PBEsol predicts that tetragonal La₂Rh₂Pd (101) (space group No. 127) (6.9 Å film) has a surface energy of 1.11 J/m2.
PBEsol predicts that the (100) surface of Tl2MnSiSe4 (space group I-42m) (11.9 Å film) (remark: not the ground state) has a surface energy of 0.19 J/m2.
PET-OMAD-S (machine-learned potential) gives tetragonal TiRh₈ (110) (space group No. 139) (17.1 Å film) a surface energy of 2.34 J/m2.
LAK gives cubic TlCl (001) (space group No. 225) (9.5 Å film) (remark: doubtful: it includes the strain energy of another functional's geometry) a surface energy of 0.15 J/m2.
HISS gives rhombohedral RbBiF₆ (112̄0) (space group No. 148) (7.8 Å film) (remark: doubtful: it includes the strain energy of another functional's geometry) a surface energy of 0.07 J/m2.
r2SCAN gives tetragonal Pt₄AuCu (110) (space group No. 123) (9.8 Å film) a surface energy of 1.86 J/m2.
r2SCAN gives tetragonal NbMo₄Cr (110) (space group No. 123) (8.8 Å film) a surface energy of 2.85 J/m2.
HSE06 gives orthorhombic MoCoP (100) (space group No. 62) (5.7 Å film) (remark: doubtful: it includes the strain energy of another functional's geometry) a surface energy of 3.24 J/m2.
HSE06 predicts that orthorhombic BaCu₂Si (100) (space group No. 59) (8.3 Å film) (remark: doubtful: it includes the strain energy of another functional's geometry) has a surface energy of 0.84 J/m2.
PBEsol predicts that the (110) surface of Ca2PtAu (space group P4/mmm) (7.4 Å film) has a surface energy of 0.79 J/m2.
PBEsol predicts that orthorhombic Ti₃SiC (001) (space group No. 62) (17.6 Å film) has a surface energy of 2.57 J/m2.
LDA gives orthorhombic Ba₃Sr₂Pd (100) (space group No. 71) (8.7 Å film) (remark: doubtful: it includes the strain energy of another functional's geometry) a surface energy of 0.47 J/m2.